DFT results

formula	space group	case	method	remark	result	experiment
Cd2Zn2SeSTe2	P3m1	-	PET-OMat-S (machine-learned potential)	-	G_H 18.20 GPa; Young's modulus E in the Hill approximation 48.07 GPa; elastic stiffness constant C11 71.42 GPa; elastic stiffness constant C12 35.04 GPa; elastic stiffness constant C13 26.65 GPa; elastic stiffness constant C33 83.10 GPa	-
YGaN2	P3m1	-	PET-OMAD-S (machine-learned potential)	-	G_H 24.70 GPa; Young's modulus E in the Hill approximation 69.58 GPa; elastic stiffness constant C11 181.6 GPa; elastic stiffness constant C12 91.02 GPa; elastic stiffness constant C13 100.2 GPa; elastic stiffness constant C33 199.1 GPa	-
In3PAs2	I-4m2	-	GFN1-xTB (tight binding)	-	G_H 16.87 GPa; Young's modulus E in the Hill approximation 46.09 GPa; elastic stiffness constant C11 84.27 GPa; elastic stiffness constant C12 37.73 GPa; elastic stiffness constant C13 49.70 GPa; elastic stiffness constant C33 72.91 GPa	-
Ni5Pt	C2/m, monoclinic	-	EAM (force field)	-	G_H 77.23 GPa; Young's modulus E in the Hill approximation 205.5 GPa	-
AlN	F-43m, cubic	-	MACE-MPA-0+D3(BJ) (machine-learned potential)	-	G_H 118.3 GPa; Young's modulus E in the Hill approximation 299.0 GPa; elastic stiffness constant C11 300.7 GPa; elastic stiffness constant C12 165.5 GPa; elastic stiffness constant C44 172.2 GPa; VRH Poisson's ratio 0.263	AlN (P63mc): shear modulus = 131 GPa, Poisson's ratio = 0.24 (ceramic); AlN (hexagonal, P63mc): Young's modulus = 310 GPa
HfGe2SiO8	Cmm2, orthorhombic	-	PET-OMat-S (machine-learned potential)	-	G_H 123.8 GPa; Young's modulus E in the Hill approximation 311.9 GPa	-
GeHf2O6	C2, monoclinic	-	MACE-MPA-0+D3(BJ) (machine-learned potential)	-	G_H 24.16 GPa; Young's modulus E in the Hill approximation 62.57 GPa	-
wurtzite InP	P63mc, hexagonal	-	PET-OMAD-S (machine-learned potential)	-	G_H 29.90 GPa; Young's modulus E in the Hill approximation 77.55 GPa; energy difference ΔE with respect to the zincblende phase 3.19 meV/atom; VRH Poisson's ratio 0.297; Vickers hardness predicted by an empirical model 4.516 GPa; polycrystalline P-wave velocity 4.661 km s⁻¹	InP (F-43m): shear modulus = 33 GPa, Young's modulus = 89 GPa, microindentation hardness = 540 kgf/mm²; InP (zincblende, F-43m): Poisson's ratio = 0.369 (single crystal, 300 K, stress and transverse strain within {111} plane, from measured elastic constants, ultrasonic wave velocities), longitudinal speed of sound = 5.13 km/s (300 K)
SnPbSi6	R3m	on the lattice of SnGeSi6	GGA-PBE	-	G_H 38.12 GPa; Young's modulus E in the Hill approximation 98.59 GPa; elastic stiffness constant C11 141.2 GPa; elastic stiffness constant C12 59.69 GPa; elastic stiffness constant C13 46.11 GPa; elastic stiffness constant C33 130.4 GPa	-
FeCoB2	I-4m2	-	PET-OMat-S (machine-learned potential)	-	G_H 146.4 GPa; Young's modulus E in the Hill approximation 371.6 GPa; elastic stiffness constant C11 390.6 GPa; elastic stiffness constant C12 204.6 GPa; elastic stiffness constant C13 182.7 GPa; elastic stiffness constant C33 506.2 GPa	-
Mn6FeNi	Pm-3	-	GGA-PBE	doubtful	G_H 86.37 GPa; Young's modulus E in the Hill approximation 234.4 GPa; elastic stiffness constant C11 477.1 GPa; elastic stiffness constant C12 172.0 GPa; elastic stiffness constant C44 57.88 GPa; VRH Poisson's ratio 0.357	-
Sn2ZnCdO6	R3, rhombohedral	-	SevenNet-l3i5 (machine-learned potential)	-	G_H 37.03 GPa; Young's modulus E in the Hill approximation 101.4 GPa; elastic stiffness constant C11 244.2 GPa; elastic stiffness constant C12 126.4 GPa; elastic stiffness constant C13 77.04 GPa; elastic stiffness constant C33 163.1 GPa	-
perovskite MgGeO3	Pnma	-	GGA-PBEsol	-	G_H 117.0 GPa; Young's modulus E in the Hill approximation 293.9 GPa; VRH Poisson's ratio 0.256; polycrystalline P-wave velocity 8.283 km s⁻¹; speed of sound (shear waves, polycrystal) 4.742 km s⁻¹	MgGeO3 (ilmenite structure, R-3): longitudinal speed of sound = 7.97 km/s (polycrystal), transverse speed of sound = 4.21 km/s (polycrystal)
ZnMg5Se6	C2/m, monoclinic	-	MACE-MPA-0 (machine-learned potential)	-	G_H 38.68 GPa; Young's modulus E in the Hill approximation 96.30 GPa; VRH Poisson's ratio 0.245; polycrystalline P-wave velocity 5.077 km s⁻¹; speed of sound (shear waves, polycrystal) 2.951 km s⁻¹; θ_D^el 355.7 K	-
ZnGeCS	Pmm2, orthorhombic	-	PET-MAD-S 1.6 (machine-learned potential)	-	G_H 62.00 GPa; Young's modulus E in the Hill approximation 155.8 GPa; VRH Poisson's ratio 0.256; polycrystalline P-wave velocity 6.236 km s⁻¹; speed of sound (shear waves, polycrystal) 3.571 km s⁻¹; θ_D^el 473.3 K	-
Ag2PbTe3	Cc	-	MACE-MPA-0 (machine-learned potential)	-	G_H 4.22 GPa; Young's modulus E in the Hill approximation 12.16 GPa; VRH Poisson's ratio 0.442; polycrystalline P-wave velocity 2.527 km s⁻¹; speed of sound (shear waves, polycrystal) 0.817 km s⁻¹; θ_D^el 84.42 K	-